Simulation summary

NaRhS2 [P-3m1, #164]
functional: r²SCAN+D3(BJ)-ATM
electron band mass: 0.40 m0